{"compound": "isolated system of one neutral selenium atom and one neutral xenon atom", "system": "spin-polarized (unrestricted), lowest state found", "method": "scalar-relativistic r2SCAN", "net number of unpaired electrons at 0.3 Å": 4, "net number of unpaired electrons at 0.35 Å": 0.00, "net number of unpaired electrons at 0.4 Å": 2, "net number of unpaired electrons at 0.5 Å": 4, "net number of unpaired electrons at 0.6 Å": 4, "net number of unpaired electrons at 0.7 Å": 0.00}
{"compound": "the gas-phase dissociative ionization e⁻ + IrCp(CO)(py) → Ir(CO)(py) + Cp⁺ + 2 e⁻", "system": "py: pyridine", "method": "r2SCAN-D4//ωB97X-D3(BJ)", "remark": "not checked against measurements", "0 K thermochemical limit for the reaction [eV]": 11.24}
{"compound": "rhombohedral-stacked bilayer BN (Ab Bc from bottom to top)", "system": "strain: -1% biaxial, stacking order: bottom → top, anions: uppercase", "method": "DFT (LDA)", "remark": "not checked against measurements", "calculated band gap [eV]": 4.4}
{"compound": "hexagonal SiC", "space_group": "#186", "system": "tin replacing silicon at the carbon-core 30° Shockley partial basal dislocation, 4H polytype, Burgers vector 1/3⟨1-100⟩, line along ⟨11-20⟩, glide plane (0001), core structure: glide set, with its core atoms paired along the line, one defect per 12.3 Å of line", "method": "HSE06 on r2SCAN geometries", "remark": "the same calculation in r2SCAN missed its lab check in Si", "dislocation binding energy of the defect with charge 0, positive if attractive [eV]": 0.78}
{"compound": "amorphous In-Ga-Zn oxide (In:Ga:Zn = 2:1:1)", "system": "Zn atom (bonded to 4 O; 3.47 Å from the defect) at an O vacancy holding one H (charge +1; as H on metal; the missing O was bonded to 3 In and 1 Zn; nearest metals In at 1.9 Å, In at 2.2 Å, In at 2.3 Å, Ga at 3.5 Å and Zn at 3.5 Å)", "method": "DFT-r2SCAN", "remark": "not checked against measurements; a learned potential made the glass; includes a lasting rearrangement of the glass; without the cell's charged background, about 0.2 eV higher per unit of positive charge; with the core hole its sign may differ", "ΔEB(Zn 1s, initial state) with respect to the pristine-film Zn average [eV]": 0.19, "Zn 1s binding energy shift without final-state effects, relative to the same atom in the absence of the defect [eV]": 0.29}
{"compound": "reactant complex of the gas-phase reaction Mo(MeCp)(CO)(NO) + SiH3OH → MoH(OSiH3)(MeCp)(CO)(NO)", "system": "singlet; second reactant: a molecular model of a lone silanol, in its smallest model; surface modeled: silica", "method": "ωB97M-V//ωB97X-D3(BJ)", "remark": "not checked against measurements", "ΔH(298 K) relative to separated reactants [kJ mol⁻¹]": -159.4}
{"compound": "aqueous [FeF3(OH)]²⁻", "system": "distorted tetrahedral, quintet", "method": "B3LYP-D4/C-PCM with no outer waters", "O-H bond distance (most positive H) [Å]": 0.967, "ZPE [kJ mol⁻¹]": 40.7, "number of atoms coordinated to Fe": 4}
{"compound": "the gas-phase dissociation BCl2(OPh)⁺ → BCl(OPh) + Cl⁺", "method": "ωB97M-V//ωB97X-D3(BJ)", "remark": "not checked against measurements", "dissociation energy (T = 0 K) [eV]": 9.47}
{"compound": "aqueous-phase ligand exchange [Ni(H2O)6]²⁺ + C4H4NO2⁻ → [Ni(C4H4NO2)(H2O)5]⁺ + H2O", "system": "ligand, in any protonation state: succinimidate", "method": "r2SCAN-D4/SMD//B3LYP-D4 with 12 explicit outer waters", "remark": "the same calculation in ωB97M-V/SMD missed its lab check; the method's mean absolute error on like measurements is 1.9 log units; a structure keeps a stray imaginary mode", "base-10 logarithm of the binding constant K at 25 °C": 8.0}
{"compound": "intermediate in the aqueous cleavage of the Si-B bond of Si(OH)3-BH3⁻ (a cluster model of boron-doped silicon) by HF2⁻", "system": "3 further explicit waters, etchant at 1 mol/L, direct path with no adduct; at this point: with the bond whole", "method": "B3LYP-D4/C-PCM", "remark": "continuum solvation is poor at so high a charge", "Si-B bond distance (bond to the leaving group) [Å]": 2.364}
{"compound": "clean (100) surface of TiN", "system": "reaction [C4H10O3P]* + Mo(PhEt)2 → [C4H10O3P]Mo(PhEt)* + PhEt (Mo(PhEt)2 = bis(ethylbenzene)molybdenum) at a full inhibitor layer of butylphosphonic acid (bound by BuPO3H2 → PC4H10O3* + ½ H2; 5.6 per nm²), 1.78 nm² surface unit cell, gas-phase pressure of 10 Pa", "method": "transition-state theory on optB88-vdW//r2SCAN+rVV10", "remark": "not checked against measurements; from a constrained structure, not a true saddle; the final products' energy is unknown; with estimated vibrations", "base-10 logarithm of the per-site net rate in s⁻¹ at 150 °C, assuming no competing reactions": -96.7, "base-10 logarithm of the per-site net rate in s⁻¹ at 250 °C, assuming no competing reactions": -78.6, "base-10 logarithm of the per-site net rate in s⁻¹ at 350 °C, assuming no competing reactions": -66.3}
{"compound": "bare RuAl(110)", "system": "C atom (bonded to 3 F and C) of intact adsorbed CF3COOH, coverage 1.00 per nm²", "method": "PBEsol ΔSCF on r2SCAN+rVV10 geometries", "remark": "its lab check passed, but had no case like this", "binding energy of the C 1s photoemission line (zero at the Fermi level, calibrated using one measured line) [eV]": 291.54}